gas-phase dissociative ionization e⁻ + W(CO)4(CNMe) → W(CO)4 + CNMe⁺ + 2 e⁻, CNMe: methyl isocyanide by r²SCAN-D4//ωB97X-D3(BJ) (remark: not checked against measurements) -> reaction threshold energy from thermochemistry at 0 K 13.34 eV
the gas-phase dissociative ionization e⁻ + AlCl(NH2) → Al(NH2)⁺ + Cl + 2 e⁻ by r²SCAN-D4//ωB97X-D3(BJ) (remark: not checked against measurements) -> reaction threshold energy from thermochemistry at 0 K 11.83 eV
ion-pair process e⁻ + HC3N → [NCC]⁻ + [CH]⁺ + e⁻ (gas phase), parent molecule: cyanoacetylene by ωB97M-V//ωB97X-D3(BJ) (remark: not checked against measurements) -> reaction threshold energy from thermochemistry at 0 K 16.98 eV
gas-phase dissociative ionization e⁻ + Mo(EtCp)(CO)2(NO) → Mo(CO)2(NO) + EtCp⁺ + 2 e⁻ by ωB97M-V//ωB97X-D3(BJ) (remark: not checked against measurements; the double hybrid and the other functionals disagree; a ground state's spin is unsure) -> reaction threshold energy from thermochemistry at 0 K 13.06 eV
gas-phase dissociative ionization e⁻ + MoEtCl4 → MoCl4⁺ + C2H5 + 2 e⁻ by PBE0-D3(BJ)//ωB97X-D3(BJ) (remark: not checked against measurements) -> reaction threshold energy from thermochemistry at 0 K 9.71 eV
gas-phase dissociative electron attachment e⁻ + SnMe2(NH2)2 → SnMe(NH2)2⁻ + CH3 by ωB97M-V//ωB97X-D3(BJ) (remark: not checked against measurements) -> reaction threshold energy from thermochemistry at 0 K 1.04 eV
gas-phase ion-pair formation e⁻ + ZrMeF3 → ZrF3⁺ + CH3⁻ + e⁻ by PBE0-D3(BJ)//ωB97X-D3(BJ) (remark: not checked against measurements) -> reaction threshold energy from thermochemistry at 0 K 11.08 eV
the gas-phase dissociative electron attachment e⁻ + HfCpH2 → HfH2 + Cp⁻ by ωB97M-V//ωB97X-D3(BJ) (remark: not checked against measurements; spin-contaminated) -> reaction threshold energy from thermochemistry at 0 K 2.97 eV